Calculated properties

trigonal ordered CdS₀.₈₇₅Se₀.₁₂₅ (P3m1), +4.5% uniaxial strain along [1-100], other dimensions held by PBEsol+D3(BJ) → calculated electronic band gap 0.71 eV
SiO2 (I41/amd), -2.4% uniaxial strain along [100], other dimensions held by HSE06@PBE → calculated electronic band gap 8.20 eV [experiment: unstrained SiO2 (amorphous): band gap = 8.9 eV (approximate)]
tetragonal CI₄Zn₄ (I4/mmm) by DFT (LDA) → calculated electronic band gap 0.00 eV
monoclinic ordered Mg₀.₅Zn₀.₅O (Cm) by HSE06@PBE → calculated electronic band gap 3.58 eV [experiment: Mg0.5Zn0.5O (alloy): band gap = 4.5 eV (film, metastable solid solution)]